{"compound": "BaSrMg2F8", "space_group": "No. 82", "method": "r²SCAN", "one-dimensional rms displacement of Ba atoms at 298 K [Å]": 0.107, "one-dimensional rms displacement of Sr atoms at 298 K [Å]": 0.109, "one-dimensional rms displacement of Mg atoms at 298 K [Å]": 0.125, "one-dimensional rms displacement of F atoms at 298 K [Å]": 0.154}
{"compound": "Ti4C3N", "space_group": "No. 221", "method": "r²SCAN", "one-dimensional rms displacement of Ti atoms at 298 K [Å]": 0.052, "one-dimensional rms displacement of C atoms at 298 K [Å]": 0.056, "one-dimensional rms displacement of N atoms at 298 K [Å]": 0.057}
{"compound": "Li8PtO6", "space_group": "No. 148", "method": "r²SCAN", "one-dimensional rms displacement of Li atoms at 298 K [Å]": 0.106, "one-dimensional rms displacement of Pt atoms at 298 K [Å]": 0.053, "one-dimensional rms displacement of O atoms at 298 K [Å]": 0.078}
{"compound": "strontium hafnium oxide (SrHfO3)", "space_group": "No. 148", "method": "r²SCAN", "one-dimensional rms displacement of Sr atoms at 298 K [Å]": 0.088, "one-dimensional rms displacement of Hf atoms at 298 K [Å]": 0.065, "one-dimensional rms displacement of O atoms at 298 K [Å]": 0.088}